tetragonal niobium trialuminide (I4/mmm, tetragonal), D022 structure, in shear on (001) along [110], other stresses relaxed by RPBE → true shear stress (at 1.4% shear strain) 1.41 GPa, true shear stress (at 3.5% shear strain) 3.48 GPa, true shear stress (at 7% shear strain) 6.82 GPa, true shear stress (at 10.5% shear strain) 9.89 GPa, true shear stress (at 14% shear strain) 12.5 GPa, true shear stress (at 17.5% shear strain) 14.5 GPa
rhombohedral platinum cobalt oxide (R3̄m, rhombohedral), delafossite structure, in shear on (0001) along [01-10], other stresses relaxed by RPBE → true shear stress (at 1.4% shear strain) 1.07 GPa, true shear stress (at 3.5% shear strain) 2.69 GPa, true shear stress (at 7% shear strain) 5.38 GPa, true shear stress (at 10.5% shear strain) 8.10 GPa, true shear stress (at 14% shear strain) 10.9 GPa, true shear stress (at 17.5% shear strain) 13.8 GPa
tetragonal magnesium fluoride (P4₂/mnm, tetragonal), rutile-type structure, in shear on (001) along [010], other stresses relaxed by RPBE → true shear stress (at 21% shear strain) 9.55 GPa, true shear stress (at 24.5% shear strain) 10.8 GPa, true shear stress (at 28% shear strain) 11.8 GPa, true shear stress (at 29.8% shear strain) 11.9 GPa, true shear stress (at 31.5% shear strain) 11.8 GPa, true shear stress (at 35% shear strain) 10.5 GPa
TaN (P-62m), ε-phase structure, in shear on (01-10) along [2-1-10], other stresses relaxed by RPBE → true shear stress (at 1.4% shear strain) 2.17 GPa, true shear stress (at 3.5% shear strain) 5.41 GPa, true shear stress (at 7% shear strain) 10.7 GPa, true shear stress (at 10.5% shear strain) 15.7 GPa, true shear stress (at 14% shear strain) 20.4 GPa, true shear stress (at 17.5% shear strain) 24.8 GPa
cubic indium arsenide (F4̄3m, cubic), under a constant hydrostatic pressure of 4 GPa, in shear on (111) along [11-2], other stresses relaxed, stress and strain counted from the hydrostatic state by GGA-PBEsol → true shear stress (at 21% shear strain) 2.40 GPa, true shear stress (at 24.5% shear strain) 2.49 GPa, true shear stress (at 28% shear strain) 2.47 GPa, true shear stress (at 31.5% shear strain) 2.33 GPa
tetragonal titanium dioxide (P4₂/mnm, tetragonal), rutile-type structure, in shear on (001) along [010], other stresses relaxed by RPBE (remark: past the first instability in r2SCAN) → true shear stress (at 3.5% shear strain) 3.87 GPa, true shear stress (at 7% shear strain) 7.71 GPa, true shear stress (at 10.5% shear strain) 11.5 GPa, true shear stress (at 14% shear strain) 15.3 GPa, true shear stress (at 17.5% shear strain) 18.8 GPa, true shear stress (at 21% shear strain) 22.3 GPa
Ni3Sn4 (C2/m), Ni3Sn4-type structure, axes b < c < a, β = 105°, in shear on (001) along [010], other stresses relaxed by r²SCAN → true shear stress (at 17% shear strain) 9.11 GPa, true shear stress (at 17.5% shear strain) 9.04 GPa, true shear stress (at 17.9% shear strain) 8.80 GPa, true shear stress (at 18.4% shear strain) 5.57 GPa, true shear stress (at 19.2% shear strain) 3.67 GPa, true shear stress (at 21% shear strain) 2.67 GPa
cubic tungsten (Pm3̄n, cubic), A15 structure, in shear on (011) along [100], other stresses relaxed by r²SCAN → true shear stress (at 1.4% shear strain) 1.51 GPa, true shear stress (at 3.5% shear strain) 3.77 GPa, true shear stress (at 7% shear strain) 7.43 GPa, true shear stress (at 10.5% shear strain) 11.0 GPa, true shear stress (at 14% shear strain) 14.5 GPa, true shear stress (at 17.5% shear strain) 17.6 GPa
hexagonal vanadium aluminum carbide (P6₃/mmc, hexagonal), MAX-phase structure, in shear on (0001) along [2-1-10], other stresses relaxed by r²SCAN → true shear stress (at 15.8% shear strain) 15.7 GPa, true shear stress (at 17.5% shear strain) 13.7 GPa
IrSi (Pnma), MnP-type structure, axes b < a < c, in shear on (100) along [010], other stresses relaxed by r²SCAN → true shear stress (at 1.4% shear strain) 1.44 GPa, true shear stress (at 3.5% shear strain) 3.50 GPa, true shear stress (at 7% shear strain) 6.30 GPa, true shear stress (at 10.5% shear strain) 7.94 GPa, true shear stress (at 12.2% shear strain) 8.35 GPa, true shear stress (at 14% shear strain) 8.49 GPa
AlN (F-43m), in shear on (111) along [1-10], other stresses relaxed by r²SCAN → true shear stress (at 21% shear strain) 13.2 GPa, true shear stress (at 24.5% shear strain) 14.1 GPa, true shear stress (at 28% shear strain) 14.9 GPa, true shear stress (at 30.2% shear strain) 15.0 GPa, true shear stress (at 31.5% shear strain) 15.0 GPa, true shear stress (at 33.2% shear strain) 14.6 GPa
cubic nickel (Fm3̄m, cubic), in shear on (001) along [110], other stresses relaxed by r²SCAN → true shear stress (at 1.4% shear strain) 2.08 GPa, true shear stress (at 3.5% shear strain) 5.11 GPa, true shear stress (at 7% shear strain) 9.70 GPa, true shear stress (at 10.5% shear strain) 13.5 GPa, true shear stress (at 14% shear strain) 16.3 GPa
hexagonal AuSn (P6₃/mmc, hexagonal), NiAs-type structure, in shear on (0001) along [2-1-10], other stresses relaxed by RPBE (remark: past the first instability in r2SCAN) → true shear stress (at 17.5% shear strain) 2.77 GPa, true shear stress (at 21% shear strain) 2.98 GPa, true shear stress (at 22.8% shear strain) 2.96 GPa, true shear stress (at 24.5% shear strain) 2.80 GPa
FeAl (Pm-3m), in shear on (112) along [-1-11], other stresses relaxed by r²SCAN (remark: a lower, probably false magnetic state was set aside; run without spin, though a magnetic state lies lower at the highest stress; past the first instability in r2SCAN) → true shear stress (at 26.2% shear strain) 15.9 GPa, true shear stress (at 27.1% shear strain) 15.6 GPa, true shear stress (at 28% shear strain) 15.1 GPa